1. Nb₃I₇Br in Cm: r²SCAN+rVV10 shifted to the HSE06 gap refractive index at long wavelengths 3.01, electronic permittivity 9.05, refractive index at 589 nm 3.22, birefringence at long wavelengths 0.549, birefringence at 589 nm 0.726, onset of direct absorption at 1 per μm 1.00 eV
2. AgCrF6 in P-1: r²SCAN+U+rVV10 elastic constant (C45) -1.8 GPa, elastic constant (C46) -8.9 GPa, elastic constant (C56) -15.5 GPa
3. Sr₆PdAu₂N in P2₁/c: r2SCAN meta-GGA states at the Fermi level per eV per atom of its element (Sr 4d) 0.63, states at the Fermi level per eV per atom of its element (Pd 4d) 0.055, states at the Fermi level per eV per atom of its element (Au 5d) 0.034, states at the Fermi level per eV per atom of its element (N 2p) 0.28
4. tantalum(IV) telluride in Pnma: r²SCAN+rVV10 interband ε2 (3 eV) 10, interband ε2 (5 eV) 12
5. C15H12BrN3O in P-1: r²SCAN+rVV10 quadrupole coupling size (Br) 537 MHz, highest NQR line (Br) 269 MHz
6. rubidium hexatitanate in C2/m: r2SCAN meta-GGA electron mass (along b) 3.3 m_e, electron mass (at 6° from [10−1]) 9.6 m_e, electron mass (at 21° from the normal to the ab plane) 11 m_e
7. MgZr in Pmmn: r2SCAN meta-GGA volume 23.0 Å³/atom
8. GaSnO2Cl in P21/m: r²SCAN+rVV10 energy of formation -1.64 eV/atom